1. ScMg5Pt6 [Cmmm, no. 65]: r2SCAN reflectance (450 nm) 58 %, reflectance (550 nm) 61 %, reflectance (633 nm) 65 %, reflectance (650 nm) 66 %
2. La2Al2Si [Cmcm]: r2SCAN states at the Fermi level per eV per atom of its element (La 5d) 0.62, states at the Fermi level per eV per atom of its element (La 4f) 0.051, states at the Fermi level per eV per atom of its element (Al 3p) 0.21, states at the Fermi level per eV per atom of its element (Si 3p) 0.095
3. TiIr5Al4 [P4/mmm, no. 123]: r2SCAN bulk modulus 250 GPa
4. Li8Nb2O9 [P-1, no. 2]: r²SCAN shifted to the HSE06 gap onset of direct absorption at 1 per μm 5.18 eV, theoretical onset above band gap 0.24 eV, onset of direct absorption at 10 per μm 5.55 eV, direct absorption at 589 nm 0.00 per μm, efficiency of an ideal solar cell 0.5 μm thick by direct absorption 0.0 %
5. La3Ag2Si4 [C2/m, no. 12]: r2SCAN states at the Fermi level per eV per atom of its element (La 5d) 1.02, states at the Fermi level per eV per atom of its element (La 4f) 0.068, states at the Fermi level per eV per atom of its element (Ag 4d) 0.061, states at the Fermi level per eV per atom of its element (Si 3p) 0.19
6. C9H18Cu2N7 [P-1]: HSE06 theoretical least direct gap 3.60 eV
7. BaGe2O2N2 [Pbcn, no. 60]: r2SCAN electron mass (along c) 0.46 m_e, electron mass (along b) 0.46 m_e, electron mass (along a) 6.1 m_e
8. Fe3PtAl4 [Pmmm, no. 47]: r2SCAN mean Bader basin volume (Fe) 16.9 Å³, mean Bader basin volume (Pt) 26.1 Å³, mean Bader basin volume (Al) 6.9 Å³
9. Pd3Ga [P4/mbm, no. 127]: r2SCAN volume 14.8 Å³ per atom
10. AcMn3Cr4O12 [Im-3, no. 204]: r²SCAN+U mean electron effective mass 16.00 electron masses
11. La2Rh4Ga3Sn [P-4m2]: r2SCAN field gradient Vzz (La) 1.72 ×10²¹ V/m², field gradient's asymmetry (La) 0.34, quadrupole coupling size (La) 8.56 MHz, highest NQR line (La) 1.81 MHz, field gradient Vzz (Sn) -7.00 ×10²¹ V/m², field gradient's asymmetry (Sn) 0.00
12. Sc5NCl8 [C2/m]: r2SCAN hydrostatic bulk modulus 34.6 GPa